Simulation summary

- Ni3Pt2RuCo (space group Imm2, orthorhombic): HSE06 hybrid DFT (remark: doubtful: the cell isn't fully relaxed) formation energy -0.17 eV/atom
- Bi8AuNi3 (space group R-3, rhombohedral), (0001) slab, 3.7 Å thick layer: WC (remark: doubtful: it includes the strain energy of another functional's geometry) surface energy 0.56 J/m2
- digallium pentatelluride (space group Cmc21, orthorhombic): PET-OMat-S+D3(BJ) (machine-learned potential) bulk modulus 22 GPa
- ZnPd4Sr2P3 (space group C222, orthorhombic), palladium-site lithium (site 1 of 3), on 1 of 12 sublattice sites: DFT (PBEsol) density of states within about 0.4 eV of the Fermi level 0.443 states/eV per atom